DFT results

* amorphous SiO2 of low density, one NH3 molecule, at one cell's bottleneck, in a ring of 8 Si and 8 O atoms, centred 2.74 Å from the nearest atom of the undisturbed glass, closest contact H to O 2.21 Å: r2SCAN+rVV10 (remark: not checked against measurements; the glass is a bond-switching model; the top is approximate, as no saddle converged) percolation barrier for permeation through the glass, measured from the free gas -0.16 eV, diffusion barrier (highest point on the lowest-barrier path through the glass, relative to the lowest-energy site) 0.52 eV, ΔZPE (permeation barrier) 0.06 eV